{"compound": "Be5Ga4B6S20", "space_group": "I-4", "method": "HSEsol", "calculated minimum direct band gap [eV]": 3.37, "energy above the lowest-energy combination of other phases [meV/atom]": 14}